Calculated properties

At the r²SCAN+rVV10 level, the band of the bend of NH bonded to Mo and N (the lower in wavenumber of 2 such; one mode per cell) at the reacting site after the step O-MoCl4* + N2H4 → O-MoCl3(NHNH2)* + HCl (earlier: MoCl5 binds at O-H and loses Cl as HCl) on SiO$_2$(101) (α-cristobalite, 4.9 single silanols/nm²) (1.6 nm² cell) (remark: not checked against measurements; the product may have lower forms) shows a per-cell infrared absorption intensity for light polarized normal to the surface of 29 km/mol. At the LDA level, an anatase cell of 16 TiO$_2$ units with gadolinium replacing 1 of the titanium atoms and 1 H in the interstices (lowest arrangement found, stress-free, space group P1, the ideal anatase cell's axes a ≤ b, single domain at 0 K and fixed strain) (remark: the same calculation in r2SCAN+rVV10 missed its lab check; functionals disagree on whether it's polar; the cell is polar, so this may be a frozen ferroelectric's response) shows an average static dielectric constant of 43.0, a static κ along the a axis of 46.5, a static κ along the b axis of 55.4 and a static dielectric tensor component ε$_{cc}$ of 27.2. At the ωB97M-V//ωB97X-D3(BJ) level, the gas-phase dissociation Zr(OMe)4(NHMe2) → Zr(OMe)3(NHMe2) + OCH3 (remark: not checked against measurements) shows a bond cleavage energy at 0 K of 4.83 eV. According to transition-state theory on HSE06-D3(BJ)//r²SCAN+rVV10, the reaction C2H5* + H* → C2H6(g) (recombinative desorption) at two bonded surface atoms (Al-C2H5 and N-H) on otherwise clean AlN(11-20) (1.07 nm² cell) (remark: r2SCAN+rVV10 missed its lab check on barriers) has a base-10 logarithm of the rate constant in s⁻¹ for crossing the activation barrier at 1100 °C of 7.6, a base-10 logarithm of the rate constant in s⁻¹ for crossing the activation barrier at 1350 °C of 8.4 and a base-10 logarithm of the rate constant in s⁻¹ for crossing the activation barrier at 1600 °C of 9.1. At the G0W0@ωB97X-D3(BJ)//ωB97X-D3(BJ) level, gaseous Mo(dmae) (name: (2-dimethylaminoethoxo)molybdenum) (remark: not checked against measurements) shows a negative of the energy of occupied level 7 relative to vacuum, counted from the highest, degenerate levels grouped of 10.1 eV, a negative of the energy of occupied level 8 relative to vacuum, counted from the highest, degenerate levels grouped of 10.4 eV, a negative of the energy of occupied level 9 relative to vacuum, counted from the highest, degenerate levels grouped of 10.6 eV, a negative of the energy of occupied level 10 relative to vacuum, counted from the highest, degenerate levels grouped of 13.1 eV, a negative of the energy of occupied level 11 relative to vacuum, counted from the highest, degenerate levels grouped of 13.3 eV and a negative of the energy of occupied level 12 relative to vacuum, counted from the highest, degenerate levels grouped of 13.9 eV. At the B3LYP-D4/C-PCM level, the transition state in the aqueous cleavage of the In-O bond of In(OH)2(H2O)-OIn(OH)2(H2O) (a cluster model of In2O3) by acid hydrolysis with H3O⁺ (3 further explicit waters, etchant at 1 mol/L, hydrolysis; at this point: In-O breaks) shows an In(central)–O(leaving) bond length of 2.954 angstrom and a modulus of the imaginary frequency ω$_i$ of 79 cm⁻¹. At the r²SCAN+rVV10 level, the band of the symmetric Rh-Si stretch of SiH bonded to three Rh (one mode per cell) at the reacting site after the step SiH2Cl* → SiH2* + Cl* (earlier: SiH2Cl2 dissociates at its bond to Cl) on bare rhodium (111) substrate (1.0 nm² cell) (remark: such values missed their lab check in r2SCAN+rVV10; the product may have lower forms) shows a harmonic vibrational frequency of 441 cm⁻¹ and a harmonic frequency of the deuterated isotopologue (D replacing H) of 435 cm⁻¹. At the PBEsol on HSE06 geometries level, Ta$_{\mathrm{Hf}}$ in ferroelectric orthorhombic HfO$_2$ (charge -2, spin 1/2, about C1 symmetry, nucleus: O with 1 Ta at 2.06 Å and 2 Hf at 2.12 to 2.13 Å, 2.06 Å from the atom with the most spin) (remark: this charge is never the stable one; the electron may be partly the host's own) shows an isotropic ¹⁷O HFCC of 1.19 MHz, an axial component of the ¹⁷O hyperfine tensor, (A∥ − A$_{iso}$)/2 of -3.87 MHz, an eQV_zz/h at the ¹⁷O nucleus of 2.09 MHz and a Voronoi atomic spin population ρ of 0.042 electrons. According to r2SCAN, interstitial Be at the As core of the 90° Shockley partial in GaAs (#216) (Burgers vector 1/6⟨112⟩, line along ⟨110⟩, glide plane (111), core structure: glide set, with the double-period reconstruction, one defect per 16.0 Å of line) has a d$_{NN}$(Be) at the dislocation core, q = -2 of 2.08 angstrom, a q_Löwdin(Be) at the dislocation core, defect charge q = -2 of 1.38 e, a distance of the lowest-energy site from the dislocation core centre, charge state -2 of 1.2 angstrom and an excess Voronoi volume of its most stable site in the clean dislocation core, for charge state -2 of 2.6 %. At the r2SCAN level, a Zn atom (bonded to 4 O at 1.92 to 2.05 Å) (the lower in coupling of 2 such) in amorphous Ga-Zn-O with Ga:Zn = 1:5 (defect-free, quenched sample 6) (remark: such values missed their lab check; a learned potential made the glass) shows a zinc-67 quadrupolar coupling C_Q of 12.7 MHz and an electric field gradient asymmetry parameter of 0.81. According to binary-encounter-Bethe (BEB) theory on G0W0 levels//ωB97X-D3(BJ), gaseous PdBr (name: palladium monobromide) (remark: not checked against measurements) has a 10 eV total electron ionisation (EI) cross-section of 0.216 Å², a 12 eV total electron ionisation (EI) cross-section of 1.21 Å², a 15 eV total electron ionisation (EI) cross-section of 3.15 Å², a 20 eV total electron ionisation (EI) cross-section of 5.69 Å², a 30 eV total electron ionisation (EI) cross-section of 8.71 Å² and a 50 eV total electron ionisation (EI) cross-section of 10.8 Å². At the optB88-vdW//rev-vdW-DF2 level, CH$_2$ on Ir(111) in the presence of preadsorbed acac (3.1 ligands/nm²) (1.61 nm² cell, acac: acetylacetonate) (remark: the same calculation in rev-vdW-DF2 missed its lab check on clean surfaces; the layer rearranges into a lower form than its reference; the layer has a lower arrangement that the search missed; the search may have missed a lower arrangement of the layer) shows a ΔE$_f$ [CH$_4$(g)/H$_2$(g) reference] of 1.07 eV.